DFT results

At the r2SCAN meta-GGA level, Sc2Cu4As5 in I4/mmm shows a shear modulus of 44.6 GPa, a Young's modulus of 117 GPa, a Poisson ratio of 0.31, a density of 6.60 g/cm³, a hydrostatic bulk modulus of 103 GPa and a universal anisotropy index of 0.34. According to r2SCAN+rVV10, monoclinic Rb₂Li₂P₂S₆ in C2/m has a quadrupole coupling size (Li) of 0.181 MHz, a highest NQR line (Li) of 0.104 MHz, a field gradient Vzz (P) of 1.00 ×10²¹ V/m² and a field gradient's asymmetry (P) of 0.02. At the r2SCAN meta-GGA level, tetragonal NiAuIn₄ in P4/mmm shows an interband ε2 (3 eV) of 11 and an interband ε2 (5 eV) of 4.3. According to r2SCAN meta-GGA, monoclinic BaBi₂Ga₂O₇ in C2 has a bulk over shear modulus of 1.77, a longitudinal sound speed of 3.33 km/s, a transverse sound speed of 1.89 km/s, a mean sound speed of 2.10 km/s, a Debye temperature of 239 K and a minimum lattice thermal conductivity of 0.58 W/(m K). According to r2SCAN meta-GGA, orthorhombic PtCu₅Al₂ in Pbam has a mean Bader basin volume (Pt) of 22.2 Å³, a mean Bader basin volume (Cu) of 13.0 Å³ and a mean Bader basin volume (Al) of 6.7 Å³. At the r2SCAN meta-GGA level, ZnS in P3m1 shows a mean electron mass of 0.20 m_e. In the lab, ZnS (phase not stated) shows an electron mass of 0.28 m_e (at Γ). At the r2SCAN meta-GGA level, monoclinic Sr₄Mg₃Zn₂ in C2/m shows an absorption of a small sphere in water (400 to 700 nm) of 36 μm²/μm³ and an absorption of a small sphere in water (700 to 1350 nm) of 4.8 μm²/μm³. At the r2SCAN meta-GGA level, monoclinic Y₃InO in C2/c shows a nearest neighbours (Y–O) of 2.23 Å and a nearest neighbours (Y–In) of 3.21 Å.